Relaxed structures from a DFT study of these cases:
- solid Ru(hfac)3; molecular crystal, hypothetical packing copied from the Cr analogue
- gaseous Ru(hfac)3; hypothetical packing copied from the Cr analogue

They can include metastable forms, forms that only their symmetry keeps from distorting, and reference structures, such as a clean host or a free molecule. Many lattices were held, and may come from another functional.

The crystal (RuC15H3O6F18, net moment 4 μB), relaxed in rev-vdW-DF2 with the lattice free:
{"group": "P2_1/c", "cell": {"a": 8.794, "b": 12.946, "c": 20.734, "beta": 113.85}, "sites": [["C", "4e", 0.0274, 0.2049, 0.2521], ["C", "4e", 0.0563, 0.6321, 0.3004], ["C", "4e", 0.188, 0.7428, 0.1016], ["C", "4e", 0.1998, 0.2094, 0.286], ["C", "4e", 0.2137, 0.6418, 0.6203], ["C", "4e", 0.2446, 0.6423, 0.3424], ["C", "4e", 0.2474, 0.0653, 0.6482], ["C", "4e", 0.2509, 0.5747, 0.5762], ["C", "4e", 0.2723, 0.5727, 0.9248], ["C", "4e", 0.2741, 0.0317, 0.0888], ["C", "4e", 0.283, 0.207, 0.841], ["C", "4e", 0.2861, 0.1007, 0.0308], ["C", "4e", 0.3318, 0.5553, 0.8658], ["C", "4e", 0.4335, 0.0439, 0.6699], ["C", "4e", 0.4994, 0.0605, 0.6195], ["F", "4e", 0.0527, 0.705, 0.1097], ["F", "4e", 0.1286, 0.1256, 0.9841], ["F", "4e", 0.1409, 0.6382, 0.9039], ["F", "4e", 0.1576, 0.0405, 0.5795], ["F", "4e", 0.1688, 0.7237, 0.0346], ["F", "4e", 0.1721, 0.1407, 0.8482], ["F", "4e", 0.1851, 0.0121, 0.6882], ["F", "4e", 0.2214, 0.0191, 0.4422], ["F", "4e", 0.2238, 0.1683, 0.656], ["F", "4e", 0.2787, 0.6597, 0.4118], ["F", "4e", 0.3095, 0.7219, 0.3189], ["F", "4e", 0.323, 0.6882, 0.1457], ["F", "4e", 0.326, 0.5551, 0.3388], ["F", "4e", 0.3626, 0.0523, 0.9942], ["F", "4e", 0.3673, 0.19, 0.0569], ["F", "4e", 0.3709, 0.2487, 0.4052], ["F", "4e", 0.3922, 0.1518, 0.8234], ["F", "4e", 0.3937, 0.6113, 0.9843], ["H", "4e", 0.0451, 0.7364, 0.7353], ["H", "4e", 0.2564, 0.6057, 0.5284], ["H", "4e", 0.4139, 0.0817, 0.5663], ["O", "4e", 0.0067, 0.0565, 0.179], ["O", "4e", 0.198, 0.6207, 0.6779], ["O", "4e", 0.2099, 0.5357, 0.8063], ["O", "4e", 0.2747, 0.0826, 0.1415], ["O", "4e", 0.3076, 0.1508, 0.2765], ["O", "4e", 0.4888, 0.5159, 0.7658], ["Ru", "4e", 0.2476, 0.0188, 0.2246]]}

A free molecule (15 C, 18 F, 3 H, 6 O and 1 Ru atoms, net moment 1 μB), relaxed in rev-vdW-DF2:
43
pbc="F F F"
H 2.267 0.64 -3.818
H -2.706 -3.158 -0.042
H 0.034 2.108 3.883
F 1.981 -2.93 -2.871
F 3.196 -1.503 -4.017
F 3.808 -2.085 -1.989
F -0.043 3.573 -3.129
F 1.658 2.866 -4.322
F 2.007 3.852 -2.388
F -2.142 -4.191 1.983
F -1.398 -2.641 3.353
F 0.019 -3.929 2.278
F -2.33 -2.056 -3.396
F -3.902 -2.662 -1.986
F -3.692 -0.551 -2.555
F 3.274 0.357 3.357
F 3.402 2.407 2.576
F 2.31 2.006 4.44
F -2.253 2.59 4.027
F -3.341 1.134 2.791
F -2.925 3.147 2.012
O 1.441 -0.975 -1.008
O 0.49 1.728 -1.21
O -0.183 -1.365 1.218
O -1.275 -0.418 -1.314
O 1.558 0.771 1.231
O -1.276 1.167 0.954
C 1.779 0.538 -2.853
C -1.991 -2.34 -0.043
C 0.069 1.677 2.886
C 1.912 -0.664 -2.166
C 1.115 1.655 -2.318
C -1.102 -2.243 1.031
C -2.015 -1.451 -1.122
C 1.317 1.285 2.373
C -1.11 1.614 2.151
C 2.737 -1.805 -2.775
C 1.181 3.001 -3.057
C -1.162 -3.268 2.169
C -3.004 -1.683 -2.272
C 2.589 1.517 3.203
C -2.419 2.134 2.758
Ru 0.124 0.15 -0.025

A free molecule (15 C, 18 F, 3 H, 6 O and 1 Ru atoms, net moment 1 μB), relaxed in rev-vdW-DF2:
43
pbc="F F F"
H 3.16 -3.069 -0.736
H -2.522 1.078 3.508
H -0.775 2.367 -3.274
F 4.68 -2.604 0.982
F 4.469 -0.484 1.516
F 3.537 -2.03 2.769
F 0.021 -4.283 -2.117
F 2.166 -4.138 -2.569
F 0.749 -2.75 -3.514
F -1.966 3.351 3.614
F -1.203 3.996 1.657
F 0.199 3.469 3.266
F -1.924 -2.443 3.87
F -3.555 -0.974 3.989
F -3.434 -2.344 2.277
F 1.406 2.922 -3.906
F 2.644 2.989 -2.093
F 2.698 1.22 -3.395
F -3.11 2.308 -3.283
F -3.808 2.043 -1.217
F -3.709 0.317 -2.573
O 1.712 -0.719 1.141
O 0.119 -1.711 -1.037
O -0.067 1.516 1.28
O -1.086 -1.161 1.491
O 1.223 0.839 -1.072
O -1.64 0.405 -0.709
C 2.36 -2.385 -0.467
C -1.836 0.758 2.728
C -0.57 1.737 -2.412
C 2.535 -1.566 0.662
C 1.182 -2.42 -1.204
C -0.964 1.696 2.188
C -1.816 -0.602 2.374
C 0.765 1.534 -2.052
C -1.658 1.178 -1.736
C 3.824 -1.678 1.49
C 1.035 -3.414 -2.363
C -0.988 3.144 2.694
C -2.699 -1.599 3.138
C 1.886 2.18 -2.874
C -3.085 1.468 -2.215
Ru 0.044 -0.142 0.185
